Computed values

When C4Hf3Sc (Pm-3m, No. 221) is calculated with r²SCAN, the compression modulus is 224 GPa. When BiN2Y3 (P63/mmc, No. 194) is calculated with r²SCAN, the compression modulus is 113 GPa. When Ti4VC4 (C2/m) is calculated with r²SCAN, the compression modulus is 216 GPa. When FeO8SbSn2 (Immm, No. 71) is calculated with r2SCAN+U, the compression modulus is 207 GPa. We ran r²SCAN on ScZrP2 (P4/mmm) and found that its compression modulus is 123 GPa. We ran r2SCAN+rVV10 on Cd4IPTe2 (Pmn21, No. 31) and found that its compression modulus is 39 GPa. When O4SnTi (Pc, No. 7) is calculated with r²SCAN, the compression modulus is 204 GPa. We ran r²SCAN on O6Os2Sr (P-31m, No. 162) and found that its compression modulus is 105 GPa.